Simulation summary

| compound | symmetry | theory | mixing enthalpy with respect to R3 Sc2InAlO6 and R3 Y2InAlO6 [meV per atom] |
|---|---|---|---|
| YScInAlO6 | #146 | LDA | 20.06 |